| Crystal | System | Functional | Remark | ¹¹⁵In quadrupolar coupling constant C_Q [MHz] |
|---|---|---|---|---|
| amorphous In-Zn-O with In:Zn = 5:1 | In atom (bonded to 5 O; 3.39 Å from the defect) at an O vacancy (charge +2; the missing O was bonded to 3 In and 1 Zn; nearest metals Zn at 1.3 Å, In at 2.3 Å, In at 2.4 Å, In at 2.9 Å and Zn at 3.2 Å) | LAK on r2SCAN geometries | such values missed their lab check, which had only other elements; a learned potential made the glass; includes a lasting rearrangement of the glass | 153 |